At the PBEsol level, tetragonal Al$_{3}$As$_{2}$CuS$_{2}$ (space group P$\bar{4}$m2) (on the lattice of CuAl3As2Se2) shows a compression modulus of 54 GPa.
At the r2SCAN level, monoclinic AlGa$_{2}$P$_{3}$ (space group Cm) (+2% biaxial strain in the (010) plane, other dimensions held) shows an average nearest-neighbor distance of 2.385 Å, a minimum distance from Al to its nearest neighbors of 2.382 Å and a longest Al bond length in the first coordination shell of 2.416 Å.
According to rSCAN, tetragonal BeCdSeTe (space group P$\bar{4}$m2) has a calculated min. direct gap of 1.674 eV.
At the r²SCAN+rVV10 level, cubic F$_{3}$InV (space group Pm$\bar{3}$m) shows a calculated bandgap energy of 0.83 eV.
At the SevenNet-l3i5 (machine-learned potential) level, rhombohedral CdLaPS (space group R$\bar{3}$m) (+5.4% shear strain between [0001] and [1-100]) shows a strain energy of 5.292 meV/atom and a tangential stress of 1.300 GPa.
According to GAM, rhombohedral Br$_{6}$ScTi (space group R$\bar{3}$) has a volume per atom of 29.9 A^3/atom.
According to BLYP, cubic Rb$_{2}$SnCl$_{6}$ (rubidium hexachlorostannate) (space group Fm$\bar{3}$m) (on the lattice of K2SnCl6) has an effective mass of electrons of 0.56 m0.
At the PBEsol level, rhombohedral AuPd$_{2}$W (space group R$\bar{3}$m) shows a N(E) within ~0.2 eV of E$_{F}$ of 0.807 states/eV per atom and a mean Fermi velocity ⟨v$_{F}$⟩ of 4.737 10⁵ m/s.
According to PBEsol, C16H4F6P2Se2 (space group P-1) has a directionally averaged hole effective mass (harmonic mean) of 2.333 m0.
According to TPSSh, cubic Be$_{6}$CdHgSe$_{8}$ (space group F$\bar{4}$3m) has a calculated min. direct gap of 2.619 eV and a median photon energy of the optical transitions of 6.829 eV.
According to rev-vdW-DF2, monoclinic F$_{6}$HPd (space group C2/m) (-0.75% biaxial strain in the (001) plane) (remark: doubtful: the average over energy may be far from the value at the Fermi level itself, and can even change the other way) has a N(E) within ~0.2 eV of E$_{F}$ of 0.782 states/eV per atom.
According to HSE06, tetragonal N$_{2}$OZr$_{2}$ (space group I4/mmm) (+1% biaxial strain in the (100) plane) has a calculated bandgap energy of 2.79 eV.
At the PET-OMat-S (machine-learned potential) level, orthorhombic VTe (vanadium monotelluride) (space group Cmcm) (remark: doubtful: it relaxed to a cell whose proportions differ from the given one's by over 8%) shows a formation energy of -0.21 eV per atom.
According to r2SCAN, monoclinic CaGe$_{2}$O$_{8}$Pb$_{3}$ (space group C2) (-0.5% uniaxial strain along [010]) has a volume per atom of 15.2 A^3/atom.
According to PET-OMat-S (machine-learned potential), orthorhombic Fe$_{5}$Ga$_{6}$Mn (space group Immm) (remark: not the ground state) has a shear modulus (VRH average) of 37.69 GPa, an isotropic Young's modulus in the Voigt–Reuss–Hill (VRH) scheme of 100.0 GPa, a Poisson's ratio ν$_{H}$ in the Hill approximation of 0.327, a longitudinal acoustic velocity (polycrystalline average) of 4.268 km s⁻¹, an aggregate shear-wave velocity V$_{S}$ of 2.165 km s⁻¹ and a Debye temperature (elastic) of 307.7 K.
At the LDA level, rhombohedral sodium silver aluminum chloride NaAg2AlCl6 (space group #146) shows an effective mass of electrons of 0.31 m0.
According to r²SCAN+D4, monoclinic CdMg$_{4}$S$_{6}$Zn (space group P2/m) (at 4 GPa) has a volume per atom of 16.9 A^3/atom.
At the MACE-MPA-0 (machine-learned potential) level, tetragonal K$_{3}$O$_{4}$Rh (space group I4/mmm) shows a volume per atom of 18.5 A^3/atom.
According to SevenNet-0 (machine-learned potential), ScPb2TaO6 (space group P4/mbm) (-1% uniaxial strain along [100]) has a volume per atom of 13.7 A^3/atom.
At the PBEsol level, tetragonal Ag$_{2}$Bi$_{2}$O$_{4}$Se$_{2}$Zr (space group I4/mmm) (-0.75% biaxial strain in the (001) plane) shows a strong-absorption onset (α = 10 μm⁻¹) of 1.423 eV, a R at 589 nm of 35.66 %, an index of refraction at 589 nm of 3.824, an index of refraction at 193 nm of 1.770 and an extinction coefficient k at 193 nm of 1.894.
According to r2SCAN, Ti2N2S (space group Cmc21) has a lowest zone-centre optic mode frequency (negative when imaginary) of 77.62 cm⁻¹, an average electronic part of the relative permittivity of 7.181 and a mean long-wavelength refractive index of 2.680.
According to LDA, triclinic S$_{3}$SeSn$_{2}$ (space group P1) has a calculated bandgap energy of 0.75 eV.
According to MS2, a two-dimensional crystal of SeSn$_{2}$Te has an EA of 3.60 eV.
At the PBEsol level, monoclinic Ag$_{2}$CaSSe$_{3}$Si (space group Cm) shows an effective mass of electrons of 0.17 m0.
According to PBEsol+U, tetragonal RbMnCl$_{3}$ (rubidium manganese trichloride) (space group P4/mbm) (spins up-up-down) has a net magnetic moment μ of 0.33 Bohr magnetons per atom.
At the HSE06 level, HgIn4Sb4Te (space group R3m) shows a calculated bandgap energy of 0.19 eV.
At the HSE06 level, cubic Ca$_{8}$Co (space group Fm$\bar{3}$m) shows a shear modulus (VRH average) of 8.56 GPa, an isotropic Young's modulus in the Voigt–Reuss–Hill (VRH) scheme of 22.13 GPa, a c$_{11}$ of 23.99 GPa, a c$_{12}$ of 14.63 GPa, a c$_{44}$ of 12.82 GPa and a Poisson's ratio ν$_{H}$ in the Hill approximation of 0.292.
At the HSE06 level, monoclinic AgAuO$_{2}$Sn (space group C2/c) shows a volume per atom of 17.2 A^3/atom.
At the PBEsol level, monoclinic F$_{10}$Rb$_{4}$TiV (space group C2/m) shows a formation energy of -3.01 eV per atom.
According to PET-OMat-S (machine-learned potential), trigonal CCr$_{2}$N$_{2}$Ta (space group P3m1) (remark: without LO-TO splitting) has a highest Γ-point phonon frequency of 756 cm⁻¹.
According to r²SCAN+rVV10, trigonal Hf$_{2}$S$_{2}$Se$_{4}$Ta (space group P3m1) has a volume per atom of 23.2 A^3/atom.
According to HSE06+D3(BJ), C6H10N2O4 (space group Ibam) has a calculated min. direct gap of 2.509 eV.